Computed values

Li₃SbS₃ (space group R3̄) ((0001) plane strained biaxially by -1%) was studied in MACE-MPA-0 (machine-learned potential), where its energy relative to the unstrained cell equals 0.758 meV/atom and its mean in-plane stress, positive in tension equals -0.611 GPa.
Tl₂Ni₃Se₄ (space group Fmmm) (shear strain of +2.4% between the [010] and [100] directions) was studied in r2SCAN meta-GGA, where its energy relative to the unstrained cell equals 0.582 meV/atom and its shear stress equals 0.344 GPa.
quartz (SiO₂) (space group P3₂21) (shear strain of +3.6% between the [112̄0] and [0001] directions) was studied in DFT-LDA, where its energy relative to the unstrained cell equals 2.594 meV/atom and its shear stress equals 1.880 GPa.
B₂PAs (space group R3m) ((101̄0) plane strained biaxially by +1.2%) was studied in MACE-MPA-0 (machine-learned potential), where its energy relative to the unstrained cell equals 3.818 meV/atom and its mean in-plane stress, positive in tension equals 3.906 GPa.
Within r2SCAN meta-GGA, Ba₄Sr₃MgGe₄ (space group Pm) ((001) plane strained biaxially by +1.5%) is found to have an energy relative to the unstrained cell of 1.967 meV/atom and a mean in-plane stress, positive in tension of 0.644 GPa.
Within SevenNet-0 (machine-learned potential), ZrSnSe₂S₂ (space group P4̄) (biaxially strained by +2.4% in the (110) plane, cell otherwise fixed) is found to have an energy relative to the unstrained cell of 2.626 meV/atom and a mean in-plane stress, positive in tension of 0.513 GPa.
Within MACE-MPA-0 (machine-learned potential), Sc₃SnO₂ (space group P6₃/mmc) (shear strain of +1.5% between the [0001] and [11̄00] directions) is found to have an energy relative to the unstrained cell of 0.639 meV/atom and a shear stress of 0.881 GPa.
Mo₃SSe₅ (space group Cm) ((001) plane strained biaxially by -1.5%) was studied in MACE-MPA-0+D3(BJ) (machine-learned potential), where its energy relative to the unstrained cell equals 4.161 meV/atom and its mean in-plane stress, positive in tension equals -2.364 GPa.
CsCl-type CsBr ((110) plane strained biaxially by -0.8%) was studied in GGA-PBEsol, where its energy relative to the unstrained cell equals 0.525 meV/atom and its mean in-plane stress, positive in tension equals -0.265 GPa.
Within SevenNet-l3i5 (machine-learned potential), RhNi₂Cu₂Al₅ (space group P4mm) ((001) plane strained biaxially by +1%) is found to have an energy relative to the unstrained cell of 0.589 meV/atom and a mean in-plane stress, positive in tension of 0.787 GPa.
Ag₃PS₄ (space group Pmn2₁) (under uniaxial strain of -3.6% in the [010] direction, other dimensions fixed) was studied in PET-OMat-S+D3(BJ) (machine-learned potential), where its energy relative to the unstrained cell equals 7.799 meV/atom and its uniaxial stress, positive in tension equals -3.379 GPa.
Sn₅STe₄ (space group R3̄m) ((101̄0) plane strained biaxially by +1%) was studied in GGA-PBEsol, where its energy relative to the unstrained cell equals 1.337 meV/atom and its mean in-plane stress, positive in tension equals 0.729 GPa.